Calculations on neutral Vac_F in trigonal Li2CrO2F [P-3m1] (24-atom cell, from the pure elements) with r2SCAN+rVV10 (remark: not the ground state) yield a formation enthalpy of 7.39 eV. Calculations on a trigonal RbGaSbH(11-20) slab [P3m1] (8.7 Å film) with LDA (remark: doubtful: it includes the strain energy of another functional's geometry) yield a γ_surf of 0.54 J/m2. Calculations on Cd_Sn in 4H-SnS2 (1 in 18) with r2SCAN+rVV10 yield an energy of substitution of 2.19 eV. Calculations on a monoclinic Zn3Se2Te(010) slab [Cc] (6.1 Å film) with PBEsol yield a computed electronic band gap of 1.81 eV.